Calculated properties

Within DFT-HSE06, interstitial O near the interface of orthorhombic HfO2(100) on amorphous SiO2 (4.8 Å into the amorphous SiO2 from interface 1, bonded to 2 Si at charge 0, bonded to 2 Si at charge -2) (remark: one site in one model; a metastable level; the defect moves or rebonds away from this site; its depth differs with its charge; this method missed its lab check) is found to have a transition level above valence band of orthorhombic HfO2 (0/-1) of 3.20 eV, a transition level below conduction band of orthorhombic HfO2 (0/-1) of 2.83 eV, a transition level above valence band of amorphous SiO2 (0/-1) of 3.72 eV, a transition level below conduction band of amorphous SiO2 (0/-1) of 3.75 eV, a transition level above valence band of orthorhombic HfO2 (-1/-2) of 2.54 eV and a transition level below conduction band of orthorhombic HfO2 (-1/-2) of 3.49 eV.